Simulation summary

r2SCAN meta-GGA predicts that HgK3Rb3F8 in R-3m has a √⟨u²⟩ per Cartesian component for Rb at 298 K of 0.144 Å, a √⟨u²⟩ per Cartesian component for K at 298 K of 0.139 Å, a √⟨u²⟩ per Cartesian component for Hg at 298 K of 0.120 Å and a √⟨u²⟩ per Cartesian component for F at 298 K of 0.143 Å.

r²SCAN+rVV10 and r²SCAN predicts that Al2TeSe4 in I4/m has a ⟨ħω_LO⟩ of 27 meV.

r2SCAN meta-GGA predicts that AgRu2P4O14 in P-1 has a total magnetic moment per atom of 0.14 μB/atom.

r²SCAN+U gives Ni3CaCs4F12 in R-3m an average phonon frequency of the Cs atoms of 71 cm-1, an average phonon frequency of the Ca atoms of 237 cm-1, an average phonon frequency of the Ni atoms of 232 cm-1 and an average phonon frequency of the F atoms of 256 cm-1.